DFT results

Within r2SCAN+U, CaFe₃Ti₄O₁₂ (Im-3, #204) (gap: HSE06, wavelength: 589, thickness: 500) is found to have a computed Kane energy of the transition across the least direct gap of 0.00 eV.
Mg2NbN3 (P21/c) was studied in HSE06, where its computed least direct gap equals 2.21 eV and its computed band gap with spin-orbit coupling equals 2.21 eV.